Simulation summary

methylated amorphous SiO2 with 2.8 Si-CH3/nm² and 1.4 OH/nm² (model of SiOCH), reaction O-H* + SiMe(NMe2)3 → O-SiMe(NMe2)2* + HNMe2 (SiMe(NMe2)3 = tris(dimethylamino)(methyl)silane), 1.45 nm² cell, gas at 10 Pa by transition-state theory on r²SCAN+rVV10 (remark: this method missed its lab check on sticking probabilities; one patch of a glass that a learned potential made; the slab may have a lower form) => Arrhenius activation energy at 250 °C, relative to the adsorbed state 0.67 eV, lg(A/s⁻¹) for the forward reaction of the adsorbed reactant, T = 250 °C 10.6, common logarithm of the forward reaction rate coefficient (per second, from the adsorbed state) at 250 °C 4.2, decadic logarithm of the reverse reaction rate constant, k in s⁻¹, at 250 °C -2.3, log10 of the reactive sticking coefficient at 250 °C -6.6
a-Si3N4 with 4.3 NH2/nm² and 4.3 NH/nm², reaction [C4H10N]H* + RuO4 → [C4H10N]ORuO2(OH)* at a full inhibitor layer of butylamine (bound by BuNH2 → C4H11N*; 1.7 per nm²), less one molecule per cell,, 1.16 nm² cell, gas at 10 Pa by transition-state theory on rev-vdW-DF2//r²SCAN+rVV10 (remark: not checked against measurements; a higher saddle may lie on the way; a lower path may exist; an unconfirmed saddle; its edge-sharing tetrahedra may be unusually reactive; one patch of a glass that a learned potential made; the adsorbed precursor is ionized, so this holds only at about one per cell; the slab has a lower form; with estimated vibrations) => Arrhenius activation energy at 250 °C, relative to the adsorbed state 0.86 eV, common logarithm of the forward reaction rate coefficient (per second, from the adsorbed state) at 250 °C 2.8